First-principles data

When CaCu5-type Cu5La [P6/mmm] is calculated with r²SCAN, the phonon-limited resistivity at 300 K along the best direction in r2SCAN is 14.48 μΩ cm, the ratio of the highest to the lowest resistivity by direction in r2SCAN is 2.28, the phonon-limited resistivity at 77 K by Ziman's formula in r2SCAN is 4.52 μΩ cm, the rise of the phonon-limited resistivity with temperature at 300 K in r2SCAN is 0.348 % per K, the Drude lifetime of the electrons at 300 K in r2SCAN is 8.0 fs and the plasma energy in r2SCAN is 5.14 eV.